{"compound": "LiHg2InTe4", "space_group": "I-4", "method": "HSE06", "calculated energy band gap [eV]": 1.15}